Within PBEsol on r²SCAN geometries, dissolved Pd in CoSi2 (Fm-3m) (rich limits set by the pure elements or spontaneous vacancies, ignoring other compounds) (remark: not checked against measurements; this route is in doubt) is found to have an activation energy for interstitial diffusion at equilibrium under Co-rich conditions, referenced to the most stable site of 2.86 eV and an activation energy for interstitial diffusion at equilibrium under Si-rich conditions, referenced to the most stable site of 3.67 eV. Within r²SCAN ΔSCF on r²SCAN+rVV10 geometries, a surface Al atom (bonded to 3 O, and to N of the adsorbate; 0.2 Å below the adsorbate-free surface's top heavy atom) beside intact adsorbed aniline on pristine am-Al2O3 surface (adsorbate coverage of 0.90 per nm²) (remark: one small patch, and a learned potential made the glass) is found to have an Al 2p3/2 core-level shift with respect to the substrate line of -0.68 eV, an initial-state contribution to the Al 2p3/2 core-level shift relative to the substrate peak of -0.91 eV and a ΔBE_final(Al 2p3/2) vs. substrate peak of 0.23 eV. An O atom (bonded to 2 In and 1 Zn; 3.92 Å from the defect) at an O vacancy (charge +2; the missing O was bonded to 4 In; nearest metals In at 2.1 Å, In at 2.2 Å, In at 2.5 Å, In at 2.6 Å and Zn at 3.4 Å) in amorphous In-Ga-Zn-O (In:Ga:Zn = 10:1:1) was studied in HSE06 on r²SCAN geometries (remark: such values missed their lab check; a learned potential made the glass), where its ¹⁷O quadrupole coupling C_Q (eQV_zz/h) equals 4.93 MHz. A Zn atom (bonded to 5 O; to 4 O without the defect; 3.79 Å from the defect) at interstitial H (charge +1; as a hydroxyl; nearest metals Zn at 2.4 Å, In at 2.6 Å, In at 2.7 Å, In at 2.7 Å and Zn at 3.0 Å) in indium zinc oxide (amorphous, 2 In per 1 Zn) was studied in r2SCAN (remark: not checked against measurements; a learned potential made the glass; includes a lasting rearrangement of the glass; without the cell's charged background, about 0.2 eV higher per unit of positive charge; with the core hole its sign may differ), where its initial-state zinc 1s core-electron binding energy minus its mean value in the film without defects equals -0.04 eV and its initial-state Zn 1s core-level binding energy shift relative to the same atom in the defect-free structure equals -0.03 eV. Within r2SCAN, the In_Ga–B_Ga pair in GaN (charge +1, C1 symmetry, local vibrational mode: the 4th highest of 9, mostly of atoms other than the defect's B, in a phonon gap) is found to have a squared amplitude of the normalised mass-weighted eigenvector on one N atom at a distance of 1.51 Å from the defect B of 0.38, a squared amplitude of the normalised mass-weighted eigenvector on one N atom at a distance of 1.52 Å from the defect B of 0.33 and a squared amplitude of the normalised mass-weighted eigenvector on one N atom at a distance of 1.55 Å from the defect B of 0.18. Within HSE06 on r²SCAN+rVV10 geometries, vacancy-compensated Ga-doped Pca2₁ ZrO2, Ga on 12.5% of cation sites and vacancies on 3.12% of O sites (film constrained in plane to the (111) net of the polar phase, biaxially strained by +2%, own lowest-energy orientation, alloy modeled by one Zr28Ga4O62 SQS) (remark: not checked against measurements; the polar phase is strongly distorted; the best-oriented polar phase is strongly distorted) is found to have a HOMO energy relative to the polar Pca2_1 film, anion-aligned of 0.01 eV and an E_CBM − E_CBM(polar Pca21 film), aligned at the anions of 0.01 eV. Si–Ge bond scission in SiH(GeH3)2-GeH3, a molecular model of SiGe, via acidic hydrolysis with H3O⁺ in water (adduct-free direct pathway, 1 M etchant, 3 added explicit waters) was studied in ωB97M-V/C-PCM//B3LYP-D4 (remark: this method missed its lab check; probably too high, as the hydronium must stay beside the bond; ωB97M-V's barriers for Ge and SiGe are far above those from measured etch rates), where its Gibbs free energy barrier at 25 °C (largest rise from the reactants or any preceding minimum) equals 193.2 kJ mol⁻¹ and its common logarithm of the transition-state theory (TST) rate per bond per second in 1 molar etchant at 25 °C equals -21.0. Within HSE06 ΔSCF on r²SCAN+rVV10 geometries, a surface Zr atom (bonded to 6 O, and to C of the adsorbate; 0.9 Å below the adsorbate-free surface's top heavy atom) beside intact adsorbed ZnEt2 on clean (-111)-oriented monoclinic ZrO2 surface (adsorbate coverage of 0.75 per nm²) (remark: its lab check passed, but had no case like this; less sure for a transition metal in a compound) is found to have a Zr 3d5/2 core-level shift with respect to the substrate line of -0.02 eV. Within ωB97M-V with measured sublimation enthalpies and rev-vdW-DF2's formation energy of the solid, the reaction Ni(Me-amd)2(g) + 1/3 Si3H8(g) → NiSi(s) + 2 CH3NC(CH3)NCH2(g) + 7/3 H2(g) (Me-amd: N,N'-dimethylacetamidinate) (remark: this method missed its lab check) is found to have a ΔH(298 K) of reaction of 0.09 eV. Within r²SCAN-D4//ωB97X-D3(BJ), the reactant complex of the gas-phase reaction Ru(C2H5)Cp(CO)2 + Si(OH)3(Si(OH)3) → Ru(Si(OH)3)Cp(CO)2 + Si(OH)3(CH2CH3) (singlet; second reactant: a molecular model of an oxygen vacancy, which is an Si-Si bond; surface modeled: silica) (remark: not checked against measurements) is found to have an enthalpy relative to the separated reactants at 298 K of -26.8 kJ mol⁻¹. the reaction TaH(NH2)Cp2* → TaHCp2(NH)* + H* on N-terminated ε-TaN(10-11) was studied in harmonic transition-state theory on rev-vdW-DF2 (remark: this method missed its lab check on barriers), where its log10 of the reverse reaction rate per site in s⁻¹ at unit coverages and 300 °C equals -4.3. A C atom (in a molecule with no bond to the surface; bonded to 3 H and C) of intact adsorbed Si(nPr)Cl3 on bare Cu(111) slab (adsorbate coverage of 1.14 per nm²) was studied in r²SCAN ΔSCF on r²SCAN+rVV10 geometries (remark: not checked against measurements; at best metastable, as a reacted form is lower), where its core-level C 1s binding-energy shift (relative to C bonded to 3 H and C in gaseous Si(nPr)Cl3, after adding the adsorbate-free surface's work function) equals -1.42 eV, its initial-state part of the C 1s shift (relative to C bonded to 3 H and C in gaseous Si(nPr)Cl3, after adding the adsorbate-free surface's work function) equals 0.41 eV and its final-state (screening) part of the C 1s shift (relative to C bonded to 3 H and C in gaseous Si(nPr)Cl3, after adding the adsorbate-free surface's work function) equals -1.83 eV. An O atom (bonded to 2 In and 1 Ga; 3.32 Å from the defect) at an O vacancy with one H 2.8 Å away (charge -1; as H on metal; the missing O was bonded to 1 In, 1 Ga and 2 Zn; the metals nearest to the vacant site are Ga at 1.5 Å, In at 1.8 Å, Zn at 2.7 Å, Zn at 2.9 Å and Zn at 3.0 Å) in amorphous In-Ga-Zn oxide (In:Ga:Zn = 3:1:2) was studied in HSE06 on r²SCAN geometries (remark: such values missed their lab check; a learned potential made the glass; it may ionize in a larger cell; metals trap two of the electrons, and in HSE06 such forms are almost never as stable as charge +1), where its ¹⁷O quadrupole coupling C_Q (eQV_zz/h) equals 5.90 MHz. Interstitial H paired with F sitting off-centre in the Ru vacancy in hexagonal Ru (P6₃/mmc) (96-site cell, pair separation 3.55 Å, no common host neighbours, F with 3 and H with 6 Ru neighbours) was studied in r2SCAN, where its change in total relaxation volume on association of the two defects equals -0.1 Å³, its largest displacement among the host lattice atoms equals 0.07 Å, its QTAIM atomic charge q(F) equals -0.68 e, its shortest F-Ru interatomic distance equals 2.16 Å, its off-center displacement of F equals 0.71 Å and its QTAIM atomic charge q(H) equals -0.21 e. Within a mean-field microkinetic model on r²SCAN+rVV10//rev-vdW-DF2 (worse than guessing on published processes), NiAl deposition on aluminum-terminated NiAl(100) by thermal ALD with alternating pulses of Ni[MeC(NMe)2]2 (first) and AlH(CH3)2 (doses: 10 Pa for 2 s then 100 Pa for 10 s, with 5 s purges, Me-amd: N,N'-dimethylacetamidinate) (remark: this model missed its lab check; growth from the precursor alone may be false; the precursor already loosens a ligand as it lands; the model has no sink for the precursor's carbon, so any that stays limits growth; saturation is unsure, as dense layers rebuild the surface; the cycles deposit an excess of the co-reactant's metal, off the film's composition, with solid C favoured; the co-reactant alone keeps depositing its own metal) is found to have a net growth per cycle of aluminum at a deposition temperature of 400 °C of 1e+06 atoms/nm² and a net growth per cycle of nickel at a deposition temperature of 400 °C of 0.81 atoms/nm². CdTe (F-43m) (in shear on (001) along [110], other stresses relaxed) was studied in HSE06 on r²SCAN geometries (remark: on a coarse k-mesh that may miss the band edges), where its Eg at σ_max(r2SCAN) equals 1.02 eV.